Calculated properties

## the reaction SiClF3* → SiF3* + Cl* on Si/Ti-terminated Ti5Si3(0001)
harmonic transition-state theory on rev-vdW-DF2 results
remark: this method missed its lab check on barriers; the program warned about an electronic state
log10 of the forward rate constant in s⁻¹ (200 °C): 8.4
log10 of the forward rate constant in s⁻¹ (300 °C): 9.3
log10 of the forward rate constant in s⁻¹ (400 °C): 9.9
log10 of the backward rate constant in s⁻¹ (300 °C, per site at unit coverages): -7.1
log10 of the reaction probability per collision from the gas (300 °C): 0.0

## ruthenium interstitial in amorphous AlN, ensemble mean over amorphous models, lowest-energy site in each
PBEsol on r2SCAN geometries results
remark: not checked against measurements; a learned potential made the glass
transition level above valence band (+2/+1): 0.43 eV